Relaxed structures from a DFT study of Be at the coincidence interface of Cu(111) with β-Si3N4(0001)

They can include metastable forms and reference structures, such as a clean host or a free molecule. Learned potentials proposed many of the starting structures, and made any amorphous part.

A periodic cell (BeCu59N32Si24), relaxed in r2SCAN with the first 23 atoms held:
116
Lattice="7.5849 0 0 -3.7924 6.5687 0 0 0 25.8632" pbc="T T T"
N 2.398 0.211 22.353
N 6.218 1.977 22.353
Si 0.215 2.674 22.405
N 0.006 4.386 22.438
N 2.779 4.402 22.353
Si -1.581 5.061 22.405
Si 1.384 5.423 22.405
Si 2.376 1.151 23.797
Si 5.415 1.488 23.797
N 1.024 2.183 23.835
N 3.799 2.197 23.798
Si 3.604 3.951 23.797
N -2.411 4.607 23.835
N 1.406 6.37 23.835
Cu 0.073 2.855 25.473
Cu -1.353 5.094 25.473
Cu 1.299 5.21 25.473
Cu 3.699 0.677 25.832
Cu 5.165 2.87 25.832
Cu 2.532 3.043 25.832
Cu 1.276 0.68 25.851
Cu 6.373 0.77 25.851
Cu 3.747 5.14 25.851
Cu 0.005 4.393 1.671
Cu 0.004 0.013 2.015
Cu 5.051 0.001 1.957
Cu -1.218 2.221 1.977
Cu 1.265 2.216 1.958
Cu 3.796 2.205 1.994
Cu -2.51 4.389 1.956
Cu 2.497 4.42 1.976
Cu -1.264 6.539 1.979
Cu 0.002 1.488 4.045
Cu 2.521 1.477 4.035
Cu 5.065 1.479 4.03
Cu -1.248 3.686 3.995
Cu 1.243 3.682 3.995
Cu 3.788 3.68 4.033
Cu 0.003 5.84 3.999
Cu -2.528 5.854 4.045
Cu 2.518 5.863 4.046
Cu 1.25 0.76 6.105
Cu 3.789 0.752 6.086
Cu 6.317 0.758 6.112
Cu -0.007 2.952 6.099
Cu 2.511 2.955 6.091
Cu 5.059 2.952 6.081
Cu -1.266 5.137 6.092
Cu 1.255 5.137 6.104
Cu 3.783 5.145 6.109
Cu 3.783 2.229 8.139
Cu -2.544 4.42 8.146
Cu -0.019 0.041 8.206
Cu 2.503 0.05 8.159
Cu 5.056 0.045 8.172
Cu -1.279 2.214 8.185
Cu 1.247 2.218 8.171
Cu -0.014 4.411 8.151
Cu 2.524 4.431 8.191
Cu 2.538 1.517 10.234
Cu -1.276 3.708 10.185
Cu 1.239 3.697 10.192
Cu 3.786 3.69 10.227
Cu -2.523 5.879 10.243
Cu -0.018 5.863 10.152
Cu -0.044 1.522 10.322
Cu 5.031 1.501 10.27
Cu 2.488 5.91 10.356
Cu 1.208 0.874 12.24
Cu 2.444 2.995 12.249
Cu 5.131 3.011 12.249
Cu 3.867 0.578 12.261
Be 6.188 0.847 12.318
Cu 3.934 5.155 12.252
N -0.014 4.359 13.501
N 2.43 0.14 13.631
N 6.273 1.925 13.585
Si 0.301 2.644 13.59
N 2.701 4.427 13.642
Si -1.643 4.992 13.603
Si 1.326 5.491 13.608
N 3.8 2.194 14.947
Si 2.422 1.134 15.055
Si 5.396 1.512 15.054
N 1.032 2.169 15.107
Si 3.567 3.917 15.058
N -2.422 4.586 15.116
N 1.388 6.371 15.121
N 2.4 0.219 16.538
N 6.205 1.965 16.527
Si 0.206 2.664 16.545
N 0.004 4.378 16.517
N 2.787 4.387 16.542
Si -1.58 5.065 16.549
Si 1.389 5.409 16.553
Si 2.411 1.162 17.992
Si 5.384 1.507 17.988
N 1.006 2.174 18.004
N 3.799 2.192 17.973
Si 3.6 3.908 17.995
N -2.406 4.618 18.008
N 1.417 6.354 18.008
N 6.209 1.962 19.448
N 2.392 0.223 19.452
Si 0.206 2.669 19.464
N 0.007 4.384 19.465
N 2.795 4.397 19.453
Si -1.579 5.068 19.467
Si 1.392 5.414 19.468
Si 2.408 1.168 20.905
Si 5.384 1.506 20.905
N 1.008 2.183 20.921
N 3.799 2.195 20.926
Si 3.604 3.913 20.907
N -2.401 4.617 20.922
N 1.412 6.354 20.922

A periodic cell (BeCu59N32Si24), relaxed in r2SCAN with the first 23 atoms held:
116
Lattice="7.5849 0 0 -3.7924 6.5687 0 0 0 25.8632" pbc="T T T"
N 2.398 0.211 22.353
N 6.218 1.977 22.353
Si 0.215 2.674 22.405
N 0.006 4.386 22.438
N 2.779 4.402 22.353
Si -1.581 5.061 22.405
Si 1.384 5.423 22.405
Si 2.376 1.151 23.797
Si 5.415 1.488 23.797
N 1.024 2.183 23.835
N 3.799 2.197 23.798
Si 3.604 3.951 23.797
N -2.411 4.607 23.835
N 1.406 6.37 23.835
Cu 0.073 2.855 25.473
Cu -1.353 5.094 25.473
Cu 1.299 5.21 25.473
Cu 3.699 0.677 25.832
Cu 5.165 2.87 25.832
Cu 2.532 3.043 25.832
Cu 1.276 0.68 25.851
Cu 6.373 0.77 25.851
Cu 3.747 5.14 25.851
Cu 0.016 4.394 1.672
Cu 0.014 0.014 2.015
Cu 5.061 0.003 1.959
Cu -1.206 2.223 1.973
Cu 1.276 2.216 1.956
Cu 3.808 2.204 1.989
Cu -2.498 4.391 1.954
Cu 2.507 4.42 1.976
Cu -1.253 6.539 1.98
Cu 0.025 1.49 4.043
Cu 2.543 1.477 4.031
Cu 5.087 1.483 4.026
Cu -1.225 3.688 3.993
Cu 1.264 3.681 3.995
Cu 3.809 3.68 4.025
Cu 0.022 5.839 4.002
Cu -2.505 5.854 4.047
Cu 2.538 5.863 4.046
Cu 1.285 0.76 6.104
Cu 3.82 0.752 6.079
Cu 6.348 0.76 6.1
Cu 0.026 2.958 6.101
Cu 2.544 2.956 6.083
Cu 5.09 2.961 6.075
Cu -1.235 5.137 6.107
Cu 1.285 5.133 6.106
Cu 3.815 5.14 6.104
Cu 3.827 2.234 8.122
Cu 0.024 0.034 8.178
Cu 2.554 0.049 8.171
Cu 5.093 0.041 8.152
Cu -1.242 2.223 8.161
Cu 1.294 2.223 8.163
Cu -2.513 4.427 8.168
Cu 0.035 4.413 8.18
Cu 2.562 4.41 8.194
Cu 0.005 1.517 10.234
Cu 2.599 1.549 10.222
Cu 5.074 1.499 10.22
Cu -1.238 3.714 10.182
Cu 0.043 5.869 10.194
Cu 1.292 3.662 10.267
Cu 3.82 3.673 10.278
Cu 2.54 5.849 10.264
Cu -2.461 5.928 10.264
Cu 1.295 1.112 12.235
Cu 4.005 5.199 12.236
Cu 6.283 0.642 12.252
Cu 3.819 0.7 12.256
Cu 5.162 3.006 12.251
Be 2.597 3.212 12.323
N 0.014 4.408 13.478
N 2.434 0.187 13.63
Si 0.268 2.676 13.623
N 2.692 4.316 13.584
Si -1.618 5.039 13.594
Si 1.38 5.503 13.575
N 6.235 2.064 13.661
N 3.798 2.191 14.977
Si 2.409 1.153 15.068
Si 5.399 1.526 15.07
N 1.028 2.191 15.124
Si 3.573 3.906 15.05
N -2.435 4.625 15.094
N 1.44 6.368 15.097
N 2.395 0.229 16.542
N 6.199 1.974 16.549
N -0.005 4.392 16.507
N 2.785 4.386 16.529
Si -1.591 5.078 16.542
Si 1.39 5.413 16.541
Si 0.197 2.676 16.556
Si 2.406 1.169 17.997
Si 5.379 1.508 17.999
N 1.004 2.184 18.01
N 3.794 2.195 17.981
Si 3.595 3.911 17.99
N -2.413 4.624 18.001
N 1.414 6.354 18.001
N 2.791 4.4 19.449
N 2.387 0.225 19.453
N 6.206 1.962 19.455
Si 0.201 2.672 19.47
N 0.001 4.386 19.463
Si -1.584 5.071 19.464
Si 1.388 5.415 19.464
Si 2.406 1.169 20.907
Si 5.381 1.506 20.909
N 1.008 2.186 20.922
N 3.796 2.196 20.926
Si 3.601 3.914 20.905
N -2.404 4.618 20.92
N 1.409 6.354 20.92

A periodic cell (BeCu60N32Si24), relaxed in r2SCAN with the first 23 atoms held:
117
Lattice="7.5849 0 0 -3.7924 6.5687 0 0 0 25.8632" pbc="T T T"
N 2.398 0.211 22.353
N 6.218 1.977 22.353
Si 0.215 2.674 22.405
N 0.006 4.386 22.438
N 2.779 4.402 22.353
Si -1.581 5.061 22.405
Si 1.384 5.423 22.405
Si 2.376 1.151 23.797
Si 5.415 1.488 23.797
N 1.024 2.183 23.835
N 3.799 2.197 23.798
Si 3.604 3.951 23.797
N -2.411 4.607 23.835
N 1.406 6.37 23.835
Cu 0.073 2.855 25.473
Cu -1.353 5.094 25.473
Cu 1.299 5.21 25.473
Cu 3.699 0.677 25.832
Cu 5.165 2.87 25.832
Cu 2.532 3.043 25.832
Cu 1.276 0.68 25.851
Cu 6.373 0.77 25.851
Cu 3.747 5.14 25.851
Cu 0.007 4.386 1.663
Cu 1.268 2.21 1.938
Cu -2.507 4.382 1.939
Cu 1.26 6.565 1.939
Cu 0.007 0.007 2
Cu -1.212 2.216 1.959
Cu 3.8 2.196 1.976
Cu 2.496 4.416 1.958
Cu -1.263 6.527 1.958
Cu 0.009 1.475 4.011
Cu 2.526 1.462 4
Cu 5.07 1.468 4.001
Cu -1.245 3.672 3.964
Cu 1.247 3.667 3.961
Cu 3.792 3.668 3.999
Cu -2.523 5.84 4.011
Cu 0.006 5.826 3.964
Cu 2.523 5.851 4.011
Cu 3.794 0.733 6.041
Cu 0 2.931 6.043
Cu 2.521 2.934 6.04
Cu 5.063 2.936 6.041
Cu -1.265 5.121 6.042
Cu 1.265 5.12 6.043
Cu 1.257 0.737 6.061
Cu 6.328 0.738 6.061
Cu 3.792 5.129 6.06
Cu 2.509 0.019 8.11
Cu 5.069 0.017 8.101
Cu 1.259 2.19 8.097
Cu 3.791 2.201 8.088
Cu 6.32 2.186 8.114
Cu -2.541 4.402 8.098
Cu -0.004 4.393 8.055
Cu 2.538 4.401 8.11
Cu -0.003 0.013 8.162
Cu -1.274 3.669 10.089
Cu 1.256 3.66 10.087
Cu -0.003 5.856 10.087
Cu -0.018 1.494 10.244
Cu 2.532 1.492 10.181
Cu 5.031 1.476 10.185
Cu 3.796 3.647 10.183
Cu 2.511 5.833 10.245
Cu -2.513 5.856 10.242
Be -0.003 4.396 11.737
Cu 3.779 0.609 12.201
Cu 6.24 0.63 12.245
Cu 1.202 0.869 12.244
Cu 2.411 3.012 12.2
Cu 5.181 2.994 12.203
Cu 3.929 5.114 12.246
N 0.004 4.394 13.382
Si 0.293 2.59 13.627
Si -1.705 5.042 13.625
Si 1.422 5.545 13.626
N 2.446 0.163 13.669
N 6.235 2.058 13.672
N 2.702 4.385 13.671
N 3.796 2.2 15.009
Si 2.428 1.148 15.087
Si 5.392 1.544 15.088
N 1.034 2.181 15.139
Si 3.568 3.91 15.088
N -2.426 4.603 15.139
N 1.403 6.389 15.14
N 0.004 4.39 16.497
N 2.398 0.227 16.562
N 6.204 1.976 16.564
Si 0.2 2.674 16.569
N 2.787 4.397 16.563
Si -1.581 5.077 16.567
Si 1.392 5.418 16.568
Si 2.41 1.171 18.012
Si 5.381 1.512 18.012
N 1.008 2.187 18.02
N 3.797 2.199 17.996
Si 3.6 3.914 18.012
N -2.405 4.62 18.019
N 1.41 6.359 18.02
N 2.389 0.226 19.462
N 6.21 1.965 19.463
Si 0.204 2.674 19.477
N 0.005 4.388 19.467
N 2.794 4.404 19.463
Si -1.579 5.073 19.476
Si 1.39 5.417 19.477
Si 2.408 1.171 20.914
Si 5.381 1.507 20.914
N 1.011 2.187 20.926
N 3.798 2.197 20.931
Si 3.604 3.914 20.913
N -2.402 4.616 20.926
N 1.408 6.357 20.926

A periodic cell (BeCu59N32Si24), relaxed in r2SCAN with the first 23 atoms held:
116
Lattice="7.5849 0 0 -3.7924 6.5687 0 0 0 25.8632" pbc="T T T"
N 2.398 0.211 22.353
N 6.218 1.977 22.353
Si 0.215 2.674 22.405
N 0.006 4.386 22.438
N 2.779 4.402 22.353
Si -1.581 5.061 22.405
Si 1.384 5.423 22.405
Si 2.376 1.151 23.797
Si 5.415 1.488 23.797
N 1.024 2.183 23.835
N 3.799 2.197 23.798
Si 3.604 3.951 23.797
N -2.411 4.607 23.835
N 1.406 6.37 23.835
Cu 0.073 2.855 25.473
Cu -1.353 5.094 25.473
Cu 1.299 5.21 25.473
Cu 3.699 0.677 25.832
Cu 5.165 2.87 25.832
Cu 2.532 3.043 25.832
Cu 1.276 0.68 25.851
Cu 6.373 0.77 25.851
Cu 3.747 5.14 25.851
Cu 0.015 4.383 1.672
Cu 0.014 0.004 2.015
Cu -1.207 2.212 1.973
Cu 1.275 2.205 1.954
Cu 3.807 2.194 1.99
Cu -2.499 4.379 1.953
Cu 2.508 4.41 1.974
Cu -1.253 6.526 1.974
Cu 1.268 6.561 1.954
Cu 0.022 1.471 4.043
Cu 2.538 1.456 4.026
Cu 5.083 1.462 4.025
Cu -1.23 3.668 3.992
Cu 1.261 3.662 3.987
Cu 3.806 3.663 4.024
Cu -2.505 5.834 4.039
Cu 0.02 5.819 3.995
Cu 2.536 5.845 4.043
Cu 1.282 0.728 6.101
Cu 3.813 0.722 6.075
Cu 6.346 0.732 6.101
Cu 0.019 2.93 6.094
Cu 2.54 2.927 6.071
Cu 5.084 2.93 6.074
Cu -1.236 5.109 6.101
Cu 1.28 5.105 6.094
Cu 3.816 5.118 6.098
Cu 5.086 0.003 8.146
Cu 1.286 2.194 8.149
Cu 3.817 2.189 8.117
Cu 0.025 0.002 8.191
Cu 2.547 0.006 8.177
Cu -1.249 2.18 8.164
Cu -2.505 4.387 8.151
Cu 0.041 4.372 8.181
Cu 2.56 4.378 8.168
Be 1.333 3.626 10.012
Cu 2.539 1.511 10.21
Cu 5.051 1.453 10.215
Cu 3.814 3.634 10.214
Cu -1.204 3.662 10.185
Cu 0.055 5.796 10.194
Cu 0.032 1.523 10.252
Cu -2.478 5.84 10.258
Cu 2.517 5.777 10.257
Cu 2.334 3.057 12.149
Cu 6.239 0.61 12.233
Cu 3.78 0.65 12.237
Cu 1.186 0.876 12.25
Cu 5.143 2.976 12.235
Cu 3.945 5.115 12.246
N -0.009 4.397 13.481
N 2.426 0.167 13.641
N 6.235 2.039 13.642
Si 0.268 2.667 13.608
N 2.692 4.395 13.634
Si -1.644 5.021 13.602
Si 1.352 5.498 13.606
N 3.789 2.202 14.977
Si 2.411 1.154 15.065
Si 5.387 1.535 15.067
N 1.023 2.187 15.111
Si 3.562 3.918 15.059
N -2.434 4.609 15.108
N 1.395 6.385 15.112
N 2.389 0.23 16.542
N 6.198 1.974 16.545
Si 0.196 2.676 16.55
N -0.005 4.391 16.512
N 2.781 4.397 16.541
Si -1.591 5.077 16.546
Si 1.383 5.42 16.549
Si 2.405 1.17 17.996
Si 5.377 1.513 17.998
N 1.002 2.185 18.006
N 3.792 2.2 17.982
Si 3.593 3.916 17.994
N -2.413 4.625 18.006
N 1.408 6.36 18.008
N 2.386 0.227 19.453
N 6.205 1.965 19.454
Si 0.201 2.674 19.467
N 0.001 4.388 19.466
N 2.79 4.403 19.454
Si -1.584 5.073 19.465
Si 1.387 5.418 19.467
Si 2.406 1.17 20.907
Si 5.381 1.507 20.908
N 1.007 2.186 20.922
N 3.796 2.197 20.928
Si 3.602 3.915 20.906
N -2.404 4.619 20.922
N 1.408 6.356 20.923

A periodic cell (BeCu59N32Si24), relaxed in r2SCAN with the first 23 atoms held:
116
Lattice="7.5849 0 0 -3.7924 6.5687 0 0 0 25.8632" pbc="T T T"
N 2.398 0.211 22.353
N 6.218 1.977 22.353
Si 0.215 2.674 22.405
N 0.006 4.386 22.438
N 2.779 4.402 22.353
Si -1.581 5.061 22.405
Si 1.384 5.423 22.405
Si 2.376 1.151 23.797
Si 5.415 1.488 23.797
N 1.024 2.183 23.835
N 3.799 2.197 23.798
Si 3.604 3.951 23.797
N -2.411 4.607 23.835
N 1.406 6.37 23.835
Cu 0.073 2.855 25.473
Cu -1.353 5.094 25.473
Cu 1.299 5.21 25.473
Cu 3.699 0.677 25.832
Cu 5.165 2.87 25.832
Cu 2.532 3.043 25.832
Cu 1.276 0.68 25.851
Cu 6.373 0.77 25.851
Cu 3.747 5.14 25.851
Cu 0.004 4.388 1.671
Cu 0.005 0.009 2.014
Cu -1.219 2.216 1.979
Cu 1.264 2.211 1.954
Cu 3.797 2.199 1.989
Cu -2.509 4.384 1.956
Cu 2.496 4.415 1.974
Cu -1.264 6.533 1.977
Cu 1.258 6.566 1.957
Cu 0.003 1.48 4.044
Cu 2.52 1.467 4.027
Cu 5.061 1.472 4.029
Cu -1.25 3.676 3.999
Cu 1.239 3.671 3.989
Cu 3.787 3.67 4.025
Cu -2.527 5.845 4.043
Cu -0.001 5.83 3.997
Cu 2.516 5.854 4.039
Cu 1.255 0.746 6.103
Cu 3.784 0.737 6.082
Cu 6.316 0.746 6.097
Cu -0.007 2.94 6.105
Cu 2.511 2.938 6.078
Cu 5.052 2.942 6.084
Cu -1.268 5.127 6.104
Cu 1.251 5.12 6.092
Cu 3.784 5.128 6.095
Cu 5.053 0.019 8.145
Cu 3.765 2.201 8.147
Cu 2.51 0.048 8.195
Cu 7.57 0.017 8.171
Cu 1.265 2.192 8.175
Cu 6.299 2.197 8.173
Cu -0.013 4.4 8.163
Cu 2.525 4.4 8.161
Cu 5.038 4.406 8.152
Cu -0.011 1.497 10.24
Be 2.519 1.523 10.232
Cu 4.975 1.47 10.223
Cu 1.249 3.642 10.177
Cu 3.781 3.628 10.216
Cu -1.279 3.682 10.178
Cu 2.501 5.834 10.245
Cu -2.502 5.891 10.246
Cu -0.016 5.863 10.18
Cu 6.226 0.612 12.237
Cu 3.749 0.673 12.22
Cu 1.211 0.892 12.208
Cu 2.459 2.973 12.218
Cu 5.142 2.983 12.25
Cu 3.946 5.128 12.236
N 0.008 4.392 13.473
N 2.423 0.161 13.638
N 6.248 2.039 13.64
Si 0.283 2.663 13.601
N 2.715 4.392 13.638
Si -1.629 5.013 13.601
Si 1.371 5.491 13.599
N 3.799 2.196 14.976
Si 2.418 1.147 15.064
Si 5.399 1.53 15.064
N 1.032 2.183 15.108
Si 3.578 3.915 15.063
N -2.417 4.601 15.109
N 1.406 6.379 15.107
N 2.397 0.227 16.542
N 6.206 1.97 16.543
Si 0.204 2.672 16.547
N 0.006 4.388 16.511
N 2.792 4.395 16.542
Si -1.579 5.073 16.547
Si 1.393 5.417 16.546
Si 2.411 1.168 17.996
Si 5.384 1.51 17.996
N 1.008 2.182 18.006
N 3.799 2.197 17.982
Si 3.601 3.913 17.995
N -2.405 4.621 18.006
N 1.415 6.357 18.005
N 2.391 0.226 19.453
N 6.21 1.963 19.453
Si 0.206 2.672 19.466
N 0.006 4.387 19.465
N 2.795 4.402 19.453
Si -1.579 5.071 19.466
Si 1.391 5.417 19.465
Si 2.408 1.169 20.907
Si 5.383 1.506 20.907
N 1.009 2.185 20.922
N 3.798 2.197 20.928
Si 3.604 3.914 20.906
N -2.401 4.618 20.922
N 1.411 6.355 20.922

A periodic cell (BeCu59N32Si24), relaxed in r2SCAN with the first 23 atoms held:
116
Lattice="7.5849 0 0 -3.7924 6.5687 0 0 0 25.8632" pbc="T T T"
N 2.398 0.211 22.353
N 6.218 1.977 22.353
Si 0.215 2.674 22.405
N 0.006 4.386 22.438
N 2.779 4.402 22.353
Si -1.581 5.061 22.405
Si 1.384 5.423 22.405
Si 2.376 1.151 23.797
Si 5.415 1.488 23.797
N 1.024 2.183 23.835
N 3.799 2.197 23.798
Si 3.604 3.951 23.797
N -2.411 4.607 23.835
N 1.406 6.37 23.835
Cu 0.073 2.855 25.473
Cu -1.353 5.094 25.473
Cu 1.299 5.21 25.473
Cu 3.699 0.677 25.832
Cu 5.165 2.87 25.832
Cu 2.532 3.043 25.832
Cu 1.276 0.68 25.851
Cu 6.373 0.77 25.851
Cu 3.747 5.14 25.851
Cu 0.012 4.395 1.671
Cu 0.011 0.015 2.014
Cu 5.058 0.004 1.956
Cu -1.21 2.223 1.974
Cu 1.273 2.217 1.956
Cu 3.804 2.207 1.99
Cu -2.502 4.391 1.953
Cu 2.504 4.421 1.975
Cu -1.257 6.541 1.979
Cu 0.017 1.492 4.041
Cu 2.536 1.48 4.033
Cu 5.077 1.483 4.026
Cu -1.235 3.69 3.992
Cu 1.256 3.684 3.992
Cu 3.801 3.684 4.026
Cu 0.016 5.843 3.998
Cu -2.513 5.857 4.043
Cu 2.531 5.865 4.043
Cu 1.273 0.765 6.102
Cu 3.81 0.754 6.087
Cu 6.338 0.763 6.099
Cu 0.012 2.961 6.095
Cu 2.531 2.964 6.084
Cu 5.076 2.959 6.074
Cu -1.246 5.144 6.095
Cu 1.274 5.141 6.102
Cu 3.804 5.149 6.101
Cu 3.801 2.235 8.124
Cu -2.519 4.423 8.144
Cu 0.007 0.043 8.194
Cu 2.535 0.049 8.175
Cu 5.093 0.04 8.17
Cu -1.257 2.225 8.164
Cu 1.276 2.231 8.153
Cu 0.01 4.422 8.163
Cu 2.554 4.447 8.195
Cu -0.017 1.514 10.25
Cu 2.537 1.523 10.216
Cu 5.042 1.491 10.21
Cu -1.249 3.716 10.188
Cu 1.283 3.726 10.188
Cu 3.802 3.693 10.219
Cu -2.525 5.877 10.243
Cu 0.068 5.875 10.189
Be 2.566 5.91 10.204
Cu 6.211 0.558 12.176
Cu 1.176 0.871 12.241
Cu 2.443 2.971 12.249
Cu 5.145 2.976 12.241
Cu 3.913 5.117 12.23
Cu 3.769 0.661 12.251
N -0.004 4.378 13.477
N 2.414 0.147 13.64
N 6.24 2.006 13.622
Si 0.27 2.648 13.6
N 2.705 4.389 13.647
Si -1.641 4.999 13.6
Si 1.357 5.478 13.606
N 3.791 2.186 14.972
Si 2.41 1.137 15.064
Si 5.393 1.518 15.057
N 1.023 2.174 15.108
Si 3.571 3.905 15.068
N -2.425 4.59 15.111
N 1.395 6.37 15.109
N 2.39 0.219 16.543
N 6.199 1.963 16.537
Si 0.197 2.664 16.547
N 0 4.38 16.512
N 2.786 4.388 16.545
Si -1.585 5.066 16.548
Si 1.387 5.409 16.549
Si 2.406 1.162 17.995
Si 5.379 1.506 17.993
N 1.003 2.176 18.005
N 3.794 2.192 17.98
Si 3.596 3.908 17.998
N -2.409 4.616 18.008
N 1.411 6.352 18.006
N 2.388 0.222 19.453
N 6.206 1.96 19.451
Si 0.202 2.668 19.465
N 0.003 4.383 19.466
N 2.792 4.398 19.455
Si -1.582 5.068 19.466
Si 1.389 5.414 19.467
Si 2.406 1.168 20.906
Si 5.382 1.505 20.906
N 1.007 2.183 20.921
N 3.797 2.195 20.928
Si 3.603 3.913 20.907
N -2.403 4.616 20.923
N 1.409 6.354 20.922
